Simulation summary

GAM gives BeZnSiGeAs4 (I-4, no. 82) an average volume per atom of 21.9 Å^3/atom.